With r²SCAN+rVV10, we obtain for antipolar orthorhombic (Pbca) ZrO2 with Ge on 6.25% of the cation sites, with the dopants filling adjacent cation planes in turn, normal to the polar phase's b axis (stress-free, Zr30Ge2O64 cell) a Bader charge of Ge (average) of 2.50 e, a Bader charge of Zr (average) of 2.69 e and a Bader charge of O (average) of -1.34 e.